Q: What does PBEsol give for the (100) surface of orthorhombic LaYO3 (space group Pnma) (6.0 Å film)?
A: The specific surface energy is 1.05 J m-2.